SCAN predicts that monoclinic Fe2CdSr3O6 (C2/m) has a net moment of 0.63 μB per atom.